Simulation summary

wurtzite GaN (P63mc), Ge on N's site, charge 0, spin 1/2, about C1 symmetry, nucleus: Ga with 3 N at 1.95 Å and 1 Ge at 2.24 Å, 2.24 Å from the atom with the most spin
functional: PBEsol on HSE06 geometries
⁶⁹Ga nuclear quadrupole coupling eQV_zz/h: -11.2 MHz
atomic spin population (Voronoi partitioning): 0.004 electrons

beta-Ga2O3, As substitutional on O, charge +2, spin 1/2, on the O site with 3 Ga at a mean 1.91 Å, about C1 symmetry, nucleus: Ga with 3 O at 1.80 to 1.84 Å and 1 As at 2.31 Å, 2.31 Å from the atom with the most spin
functional: DD-PBE0 on HSE06 geometries
remark: this charge is never the stable one
⁶⁹Ga nuclear quadrupole coupling eQV_zz/h: 22.6 MHz
atomic spin population (Voronoi partitioning): 0.005 electrons